According to r²SCAN, hexagonal Re3N (space group No. 194) has a mean atomic volume of 12.3 Å³ per atom.
According to r²SCAN, Li7ZnP (space group P3m1) has a mean atomic volume of 14.7 Å³ per atom.
According to r²SCAN, monoclinic Mg4TiTaN6 (space group No. 5) has a mean atomic volume of 10.2 Å³ per atom.
According to r²SCAN, orthorhombic VNiPt (space group No. 63) has a mean atomic volume of 13.0 Å³ per atom.